With r2SCAN, we obtain for the full 60° dislocation in AlSb (F-43m) (Burgers vector 1/2⟨110⟩, line along ⟨110⟩, glide plane (111), core structure: glide set, with a 5/7 ring and a single period, dipole array with cores 21 Å apart) (remark: not checked against measurements) a d_min(Al-Sb) at the Al core of 2.61 Å, a maximum Al–Sb bond length at the Al core of 2.85 Å and an Al-Al bond length at the Al core of 2.54 Å.